crystal	case	method	remark	partial charge of the attacked boron from Bader analysis [e]	net atomic charge of the leaving O from Bader analysis [e]	atoms-in-molecules (AIM) net charge of the molecule's attacking hydrogen [e]	transferred-H Bader charge [e]
Si₃₀B₈O₇₂ glass (a borosilicate with cation ratio B:Si = 4:15)	reaction B-O + H2 → B-H + H-O of one molecule with one B-O bond, activated complex at one representative 1.36 Å bond, target B linked to 3 O, leaving-group O linked to 1 B and 1 Si at 125° to that bond	r2SCAN+rVV10	the glass is a bond-switching model; the attacked bond doesn't fully break	2.36	-1.50	-0.52	0.48